Calculated properties

Compound & Symmetry & Case & Functional & Remark & Result \\
\hline
C$_5$H$_{10}$N$_2$Te$_2$ & C2/c & - & rVV10 & - & hole mass (harmonic mean over directions) 1.110 m_e \\
C12H10Cl2ZnN2O4 & P-1 & +1.5% uniaxial strain along [100] & r2SCAN+D3(BJ) & doubtful & hole mass (harmonic mean over directions) 1.681 m_e \\
Pb5S3SeTe & R3m & - & r2SCAN meta-GGA & doubtful & hole mass (harmonic mean over directions) 0.155 m_e \\
AlBN$_2$ & P-4m2 & -1.5% isotropic strain within the (110) plane & DFT (PBEsol) & doubtful & hole mass (harmonic mean over directions) 0.871 m_e \\
skippenite (Bi2Se2Te) & R-3m & +2.4% uniaxial strain along [0001] & r2SCAN+D3(BJ) & doubtful: two programs disagree under rev-vdW-DF2 & hole mass (harmonic mean over directions) 0.451 m_e \\
Zn$_5$Mg$_2$S$_4$Se$_3$ & R3m & - & r2SCAN meta-GGA & - & hole mass (harmonic mean over directions) 0.453 m_e \\
NO2 & P-1 & - & HSE06+D3 & doubtful & hole mass (harmonic mean over directions) 1.611 m_e \\
LiNbO3-type magnesium metatitanate & - & +1% isotropic strain within the (0001) plane & DFT (PBEsol) & - & hole mass (harmonic mean over directions) 1.994 m_e; energy relative to the unstrained cell 2.338 meV/atom; mean in-plane stress, positive in tension 3.646 GPa \\
HgF2 & P42/mnm & - & MS-B86bl & - & hole mass (harmonic mean over directions) 3.235 m_e \\
lithium beryllium silicide Li$_2$BeSi & F-43m & - & mTASK & - & hole mass (harmonic mean over directions) 0.126 m_e \\
BaSnSb2O8 & C2/m & - & DFT (PBEsol) & doubtful & hole mass (harmonic mean over directions) 2.405 m_e \\
AlIn$_2$TeSe$_2$ & Cm & -2% isotropic strain within the (001) plane & DFT-LDA & - & hole mass (harmonic mean over directions) 0.295 m_e \\
C20H17N3O3 & P1 & at 1.5 GPa & mTASK & doubtful & hole mass (harmonic mean over directions) 5.632 m_e \\
Ga2SeS & R3m & +2% biaxial strain in the (0001) plane, other dimensions held & r2SCAN+D4 & - & hole mass (harmonic mean over directions) 0.430 m_e; energy relative to the unstrained cell 7.507 meV/atom; mean in-plane stress, positive in tension 2.621 GPa \\
C$_2$H$_4$N$_4$ & P2$_1$/c & under 1 GPa pressure & r2SCAN+D3(BJ) & doubtful & hole mass (harmonic mean over directions) 5.312 m_e \\
SPF$_3$ & Pnma & - & rev-vdW-DF2 & doubtful & hole mass (harmonic mean over directions) 1.705 m_e \\
SrB$_2$S$_4$ & Cccm & - & BEEF-vdW & doubtful & hole mass (harmonic mean over directions) 0.742 m_e \\
magnesium silicon nitride & Cm & in the MgGeN$_2$ lattice & HSE06 hybrid DFT & doubtful & hole mass (harmonic mean over directions) 1.383 m_e \\
C$_{14}$H$_{14}$Cl$_2$HgN$_2$O & P-1 & - & PBEsol+D3(BJ) & doubtful & hole mass (harmonic mean over directions) 3.019 m_e \\
AlInPAs & P3m1 & - & DFT (PBEsol) & - & hole mass (harmonic mean over directions) 0.178 m_e; shear modulus (Hill average) 33.62 GPa; Young's modulus (Hill average) 86.71 GPa; elastic constant C11 116.2 GPa; elastic constant C12 48.60 GPa \\
C$_{21}$H$_{12}$OSe$_2$ & P2/c & - & PBEsol+D3 & - & hole mass (harmonic mean over directions) 1.380 m_e \\
sodium lanthanum thallium iodide NaLaTl$_2$I$_6$ & R3 & - & DFT (PBEsol) & - & hole mass (harmonic mean over directions) 1.397 m_e; shear modulus (Hill average) 3.31 GPa; Young's modulus (Hill average) 9.20 GPa; elastic constant C11 20.14 GPa; elastic constant C12 14.90 GPa \\
CsSn2Br5 & I4/mcm & - & PBEsol+D3 & - & hole mass (harmonic mean over directions) 1.948 m_e \\
Cd$_3$MgSeTe$_3$ & P3m1 & - & r2SCAN meta-GGA & - & hole mass (harmonic mean over directions) 0.314 m_e; shear modulus (Hill average) 13.72 GPa; Young's modulus (Hill average) 37.10 GPa; elastic constant C11 61.16 GPa; elastic constant C12 34.57 GPa \\